Simulation summary

Si(001)-(2×1)-H surface, reaction SnCl4(g) + H* → SnCl3* + HCl(g) (exchange with a surface group; the two bonds swap partners) at a surface Ge atom next to Si, lateral cell area of 2.36 nm² by r2SCAN+rVV10 (remark: not checked against measurements) -> pre-reaction adsorption energy, negative when bound -0.37 eV, reaction energy ΔE, separated reactants → separated products -0.49 eV, pre-desorption reaction energy, from separated reactants to adsorbed products -0.77 eV, desorption energy of the volatile product 0.28 eV
uncovered (0001) surface of beta-phase Si3N4, etch step HCl(g) → Cl (on 1 Si) + H (on 1 N) (HCl splitting its H-Cl bond, starting over Si and N), 1.50 nm² slab model by r2SCAN+rVV10 (remark: not checked against measurements; the surface is metastable, as it has a lower form) -> initial-state adsorption energy Ead (negative for binding) -0.78 eV, E(product) − E(separated reactants) -3.65 eV